Computed values

| compound | symmetry | system | functional | result |
|---|---|---|---|---|
| ScIrAu2 | P4/mmm, No. 123 | neutral Ir(Au), 32-atom cell, from the pure elements | r²SCAN | defect formation energy -0.09 eV |
| LuFe2Si2 | I4/mmm | - | r²SCAN | density of states within about 0.2 eV of the Fermi energy 0.848 states/eV per atom |
| AlB3P4 | R3m, No. 160 | N(P) (site 3 of 4), 1 in 16 | r2SCANh | computed largest eigenvalue gap in the neighborhood of the Fermi level 1.072 eV; computed HOMO-LUMO gap 1.072 eV |
| Ta6TiC7 | R-3m, No. 166 | - | r²SCAN | a 3.145 angstrom; c lattice constant 53.83 angstrom |
| Ti2IrRhCo2Al2 | P-4m2, No. 115 | Cu(Co) (site 1 of 2), 1 in 8 | PBEsol | a 4.207 angstrom; c lattice constant 5.947 angstrom; doped-site bond distance d_avg, averaged over the 8 nearest neighbours 2.587 angstrom; relative change in volume per atom 0.568 % |
| Hf6RuAl2 | P-62m, No. 189 | - | LAK | density of states within about 0.4 eV of the Fermi energy 0.852 states/eV per atom |
| CoNiCu2(11-20) surface | P3m1, No. 156 | 3.7 Å film | HSE06 | computed VBM–CBM gap 0.00 eV |
| ScPtNiGa | P-6m2, No. 187 | - | PBEsol | compression modulus 149 GPa |
| CoCuInBi(110) surface | Pmc2_1, No. 26 | 9.7 Å film | WC | computed VBM–CBM gap 0.00 eV |
| AuAg4In7 | Amm2, No. 38 | neutral B(i), 24-atom cell | HSE06 | density of states within about 0.4 eV of the Fermi energy 0.297 states/eV per atom |
| Au2Ag3In2 | C2/m, No. 12 | Cu(Ag) (next to 5 Ag, 4 Au and 3 In), 1 in 12 | LDA | density of states within about 0.4 eV of the Fermi energy 0.261 states/eV per atom |
| Ti5Ru4Al(110) surface | P4/mmm, No. 123 | 6.5 Å film | r²SCAN | surface formation energy 2.48 J m-2 |